Within PBE+D3(BJ), V$_2$WMoS$_8$ (Pmm2) is found to have an E$_f$ of -0.97 eV atom⁻¹. Within PBE+D3(BJ), VSnTe$_4$ (P3m1) (non-spin-polarized) is found to have a cell volume per atom of 27.1 Å³ per atom.